Calculated properties

When the Hf(Nb) defect in Ba₃FeNb₂O₉ in P-3m1 (substituted fraction x = 1/6) is calculated with HSE06, the D(E) averaged from about 0.4 eV below to about 0.4 eV above E_F is 0.091 states/eV per atom, the spin polarization near E_F is -100 %, the net spin magnetisation per cell is 13 μ_B and the maximum local spin moment is 3.824 μ_B.

When the Bi(In) defect in Sc₃In₂Te₆ in C2/m (substituted fraction x = 1/6) is calculated with HSE06, the D(E) averaged from about 0.4 eV below to about 0.4 eV above E_F is 0.111 states/eV per atom.

When the Tl(Al) defect in Ti₄Al in C2/c (substituted fraction x = 1/6) is calculated with mBEEF (remark: doubtful: the average over energy may be far from the value at the Fermi level itself, and can even change the other way), the D(E) averaged from about 0.4 eV below to about 0.4 eV above E_F is 1.226 states/eV per atom.

When Mo₂C in P-31m is calculated with optB88-vdW, the D(E) averaged from about 0.4 eV below to about 0.4 eV above E_F is 0.696 states/eV per atom.

When SnGe₇ in C2/m is calculated with HSE06, the D(E) averaged from about 0.4 eV below to about 0.4 eV above E_F is 0.022 states/eV per atom.

When the Ag(Au) defect in CaMg₂Au₂ in P2/m (substituted fraction x = 1/12) is calculated with r²SCAN, the D(E) averaged from about 0.4 eV below to about 0.4 eV above E_F is 0.435 states/eV per atom.

We ran HSE06 on the Co(Rh)× defect in NbRhCo₄ in F-43m (24 atoms per supercell) and found that its D(E) averaged from about 0.4 eV below to about 0.4 eV above E_F is 0.472 states/eV per atom, its spin polarization near E_F is -37.12 %, its net spin magnetisation per cell is 30.66 μ_B and its maximum local spin moment is 2.053 μ_B.

When the Te(B) defect in V₃B₂ in P4/mbm (substituted fraction x = 1/12) is calculated with PBEsol, the D(E) averaged from about 0.4 eV below to about 0.4 eV above E_F is 0.423 states/eV per atom.

We ran AM05 on MnFe₃Ni₂ in P4mm and found that its D(E) averaged from about 0.4 eV below to about 0.4 eV above E_F is 1.213 states/eV per atom, its spin polarization near E_F is -39.42 % and its maximum local spin moment is 3.051 μ_B.

We ran r²SCAN on Mn substituting for Co in Y2CoNiB2N2 in P-4m2 (1 in 4) and found that its D(E) averaged from about 0.4 eV below to about 0.4 eV above E_F is 0.260 states/eV per atom.

When the Pt(Pd) defect in B2 PdCu (substituted fraction x = 1/16) is calculated with vdW-DF3-opt2, the D(E) averaged from about 0.4 eV below to about 0.4 eV above E_F is 1.093 states/eV per atom.

We ran PBEsol on the Bᵢ× defect in Rh₂Ga₅ in P-1 (28 atoms per supercell) and found that its D(E) averaged from about 0.4 eV below to about 0.4 eV above E_F is 0.276 states/eV per atom.

When CoRuCuAl₃ in I4/mmm is calculated with AM05 (remark: doubtful: the average over energy may be far from the value at the Fermi level itself, and can even change the other way), the D(E) averaged from about 0.4 eV below to about 0.4 eV above E_F is 0.369 states/eV per atom.

We ran r2SCAN+rVV10 on the Rh(Co) defect in Hf₃Co in Cmcm (with 16.7% rhodium) and found that its D(E) averaged from about 0.4 eV below to about 0.4 eV above E_F is 1.092 states/eV per atom.

We ran PBEsol on Al substituting for Mg in Ba4Mg3 in Cmmm (1 in 12) and found that its D(E) averaged from about 0.4 eV below to about 0.4 eV above E_F is 1.262 states/eV per atom.

We ran PBEsol on the Pb(Al) defect in BaZn₃Al₄ in P4/mmm (substituted fraction x = 1/16) and found that its D(E) averaged from about 0.4 eV below to about 0.4 eV above E_F is 0.338 states/eV per atom.

We ran mTASK on the Sb(Si) defect (site 2 of 3) in Fe₁₁Si₅ in Pm-3m (with 5% antimony) and found that its D(E) averaged from about 0.4 eV below to about 0.4 eV above E_F is 0.624 states/eV per atom, its spin polarization near E_F is -50.56 %, its net spin magnetisation per cell is 101.5 μ_B and its maximum local spin moment is 2.775 μ_B.

We ran PBEsol on the Pt(Au) defect (11-fold site) in Au₄Ag₇ in P-6m2 (substituted fraction x = 1/16) and found that its D(E) averaged from about 0.4 eV below to about 0.4 eV above E_F is 0.285 states/eV per atom.

We ran optB88-vdW on the Al(Cu)× defect in IrCuAl₂ in Cmme (32 atoms per supercell) and found that its D(E) averaged from about 0.4 eV below to about 0.4 eV above E_F is 0.231 states/eV per atom.

We ran MS1 on the Auᵢ× defect in Pd₃Au₁₂In in P4/mmm (32 atoms per supercell) and found that its D(E) averaged from about 0.4 eV below to about 0.4 eV above E_F is 0.322 states/eV per atom.

We ran AM05 on Sc₃PdNi₂ in P4/mmm and found that its D(E) averaged from about 0.4 eV below to about 0.4 eV above E_F is 0.689 states/eV per atom.

When a neutral P vacancy in EuAgP in P63/mmc (24-atom cell) is calculated with PBEsol, the D(E) averaged from about 0.4 eV below to about 0.4 eV above E_F is 2.227 states/eV per atom, the spin polarization near E_F is 92.86 %, the net spin magnetisation per cell is 56 μ_B and the maximum local spin moment is 6.816 μ_B.

When the V(Cu)× defect in CoNiCuAl₂ in P3m1 (30 atoms per supercell) is calculated with r2SCAN+rVV10, the D(E) averaged from about 0.4 eV below to about 0.4 eV above E_F is 0.591 states/eV per atom.

When a neutral Pd vacancy (site 2 of 2) in Mg4Pd3Au in R-3m (32-atom cell) is calculated with HISS, the D(E) averaged from about 0.4 eV below to about 0.4 eV above E_F is 0.290 states/eV per atom.